{"formula": "amorphous SiO2 with 4.1 OH per nm²", "case": "reaction O-H* + O-VOCl2* → (O)2VOCl* + HCl (later ligand exchange; following O-H* + VOCl3 → O-VOCl2* + HCl; the grafted V is bonded to one O of the surface), 1.45 nm² cell", "xc": "transition-state theory on ωB97M-V//r2SCAN+rVV10", "remark": "r2SCAN+rVV10 missed its lab check on barriers; one patch of a glass that a learned potential made", "log10 of the rate constant of crossing the barrier in s⁻¹ (from the start of the path, 100 °C)": 2.2, "log10 of the rate constant of crossing the barrier in s⁻¹ (from the start of the path, 200 °C)": 4.2, "log10 of the rate constant of crossing the barrier in s⁻¹ (from the start of the path, 300 °C)": 5.4, "log10 of the rate constant of crossing the barrier in s⁻¹ (from the start of the path, 400 °C)": 6.3}